Calculated properties

Within r²SCAN on HSE06 geometries, the (Cu_Zn + Li_Zn) complex in ZnO (charge -1, spin 1/2, about Cs symmetry, nucleus: Zn with 4 O at 1.94 to 1.99 Å, 3.13 Å from the atom with the most spin, mean of 2 alike) (remark: the isotropic part lacks core polarization) is found to have an isotropic part of the zinc-67 hyperfine coupling of -4.74 MHz and a ⁶⁷Zn anisotropic hyperfine constant b (A∥ = a + 2b) of -0.61 MHz.